## MnN$_3$Sr$_3$ (P6$_3$/m)
r2SCAN results
remark: without LO-TO splitting
highest-frequency Γ mode without LO–TO splitting: 692 cm⁻¹

## B$_2$CrF$_8$ (C2/c)
r²SCAN+U results
remark: without LO-TO splitting
highest-frequency Γ mode without LO–TO splitting: 1222 cm⁻¹

## Ba$_4$Br$_6$O (P6$_3$mc)
r²SCAN+rVV10 results
remark: without LO-TO splitting
highest-frequency Γ mode without LO–TO splitting: 318 cm⁻¹

## half-Heusler AuErPb
r2SCAN results
remark: without LO-TO splitting
highest-frequency Γ mode without LO–TO splitting: 123 cm⁻¹

## Cs4Sb2O5 (Cm)
r²SCAN+rVV10 results
remark: without LO-TO splitting
highest-frequency Γ mode without LO–TO splitting: 715 cm⁻¹

## AlCrLa$_3$Se$_7$ (P1)
r²SCAN+rVV10 results
remark: without LO-TO splitting
highest-frequency Γ mode without LO–TO splitting: 394 cm⁻¹

## Sr6Sc2Al4O15 (C2)
r2SCAN results
remark: without LO-TO splitting
highest-frequency Γ mode without LO–TO splitting: 944 cm⁻¹

## Tm4RhIn (F-43m)
r2SCAN results
remark: without LO-TO splitting
highest-frequency Γ mode without LO–TO splitting: 150 cm⁻¹

## AuRhSnS3 (Cmcm)
r2SCAN results
remark: without LO-TO splitting
highest-frequency Γ mode without LO–TO splitting: 389 cm⁻¹

## As$_4$Ga$_2$SiZn (I$\bar{4}$2m)
r2SCAN results
remark: without LO-TO splitting
highest-frequency Γ mode without LO–TO splitting: 385 cm⁻¹

## AuRhS$_2$ (R$\bar{3}$m)
r2SCAN results
remark: without LO-TO splitting
highest-frequency Γ mode without LO–TO splitting: 440 cm⁻¹

## AgInSnTe$_4$ (I$\bar{4}$)
r²SCAN+rVV10 results
remark: without LO-TO splitting
highest-frequency Γ mode without LO–TO splitting: 191 cm⁻¹

## B$_2$CaO$_6$Pt (R$\bar{3}$)
r2SCAN results
remark: without LO-TO splitting
highest-frequency Γ mode without LO–TO splitting: 1283 cm⁻¹

## Al$_5$Co$_2$ (P6$_3$/mmc)
r2SCAN results
remark: without LO-TO splitting
highest-frequency Γ mode without LO–TO splitting: 469 cm⁻¹

## F$_{12}$NiV$_2$ (P$\bar{1}$)
r²SCAN+U+rVV10 results
remark: without LO-TO splitting
highest-frequency Γ mode without LO–TO splitting: 796 cm⁻¹

## lutetium metaphosphate (Cc)
r2SCAN results
remark: without LO-TO splitting
highest-frequency Γ mode without LO–TO splitting: 1329 cm⁻¹

## In$_4$O$_{12}$Sn$_3$ (P$\bar{1}$)
r2SCAN results
remark: without LO-TO splitting
highest-frequency Γ mode without LO–TO splitting: 710 cm⁻¹

## Gd2Ti2O7 (Fd-3m)
r2SCAN results
remark: without LO-TO splitting
highest-frequency Γ mode without LO–TO splitting: 768 cm⁻¹

## Ba$_4$S$_2$SeTe (P2/m)
r²SCAN+rVV10 results
remark: without LO-TO splitting
highest-frequency Γ mode without LO–TO splitting: 195 cm⁻¹

## quadruple perovskite DyCu3Fe4O12
r²SCAN+U results
remark: without LO-TO splitting
highest-frequency Γ mode without LO–TO splitting: 610 cm⁻¹

## Ni$_2$SbTe$_2$ (P6$_3$/mmc)
r²SCAN+rVV10 results
remark: without LO-TO splitting
highest-frequency Γ mode without LO–TO splitting: 225 cm⁻¹

## As$_4$Ba$_2$CaGa$_2$ (C2/m)
r²SCAN+rVV10 results
remark: without LO-TO splitting
highest-frequency Γ mode without LO–TO splitting: 259 cm⁻¹

## AgCoO$_4$Pd (Imma)
r²SCAN+U results
remark: without LO-TO splitting
highest-frequency Γ mode without LO–TO splitting: 648 cm⁻¹

## AgF$_6$LaZn (P4$_2$nm)
r2SCAN results
remark: has imaginary modes; without LO-TO splitting
highest-frequency Γ mode without LO–TO splitting: 498 cm⁻¹

## F$_6$S$_2$SnZn$_3$ (P$\bar{3}$m1)
r2SCAN results
remark: has imaginary modes; without LO-TO splitting
highest-frequency Γ mode without LO–TO splitting: 539 cm⁻¹

## Hg$_2$SiTe$_4$ (I$\bar{4}$)
r²SCAN+rVV10 results
remark: without LO-TO splitting
highest-frequency Γ mode without LO–TO splitting: 366 cm⁻¹

## Ba$_6$SSe$_2$Te$_3$ (C2/m)
r²SCAN+rVV10 results
remark: without LO-TO splitting
highest-frequency Γ mode without LO–TO splitting: 170 cm⁻¹

## RhS$_4$Sb (C2/m)
r²SCAN+rVV10 results
remark: without LO-TO splitting
highest-frequency Γ mode without LO–TO splitting: 364 cm⁻¹

## Gd2Cu(SO4)2(TeO3)2 (P-1)
r2SCAN results
remark: without LO-TO splitting
highest-frequency Γ mode without LO–TO splitting: 1187 cm⁻¹

## KSmF4 (Pnma)
r2SCAN results
remark: without LO-TO splitting
highest-frequency Γ mode without LO–TO splitting: 431 cm⁻¹

## AsCuO$_5$Sn (C2/c)
r2SCAN results
remark: has imaginary modes; without LO-TO splitting
highest-frequency Γ mode without LO–TO splitting: 855 cm⁻¹

## AgCuPS$_4$ (I$\bar{4}$)
r2SCAN results
remark: without LO-TO splitting
highest-frequency Γ mode without LO–TO splitting: 531 cm⁻¹